{"formula": "Ti3SiN4", "sg": "Pm-3m", "xc": "DFT (r2SCAN)", "colour CIELAB (L*)": 85, "colour CIELAB (a*)": 3, "colour CIELAB (b*)": 21, "colour CIELAB (C*)": 21}
{"formula": "Ti2Rh2Cu2InAl", "sg": "P-4m2", "xc": "DFT (r2SCAN)", "colour CIELAB (L*)": 75, "colour CIELAB (a*)": 3, "colour CIELAB (b*)": 3, "colour CIELAB (C*)": 5}
{"formula": "orthorhombic Ta₄Ga₂C", "sg": "No. 55", "xc": "DFT (r2SCAN)", "colour CIELAB (L*)": 76, "colour CIELAB (a*)": 1, "colour CIELAB (b*)": 1, "colour CIELAB (C*)": 1}
{"formula": "tetragonal MgIrGe", "sg": "No. 129", "xc": "DFT (r2SCAN)", "colour CIELAB (L*)": 74, "colour CIELAB (a*)": 0.00, "colour CIELAB (b*)": 7, "colour CIELAB (C*)": 7}
{"formula": "tetragonal TaRhPt₂", "sg": "No. 139", "xc": "DFT (r2SCAN)", "colour CIELAB (L*)": 77, "colour CIELAB (a*)": -2, "colour CIELAB (b*)": -5, "colour CIELAB (C*)": 5}
{"formula": "orthorhombic ScTaB₄", "sg": "No. 71", "xc": "DFT (r2SCAN)", "colour CIELAB (L*)": 78, "colour CIELAB (a*)": 1, "colour CIELAB (b*)": 4, "colour CIELAB (C*)": 4}
{"formula": "monoclinic HfZr₂TiN₄", "sg": "No. 10", "xc": "DFT (r2SCAN)", "colour CIELAB (L*)": 93, "colour CIELAB (a*)": -3, "colour CIELAB (b*)": 18, "colour CIELAB (C*)": 18}
{"formula": "orthorhombic AsTe₅", "sg": "No. 65", "xc": "r²SCAN+rVV10", "colour CIELAB (L*)": 93, "colour CIELAB (a*)": 0.00, "colour CIELAB (b*)": 0.00, "colour CIELAB (C*)": 0.00}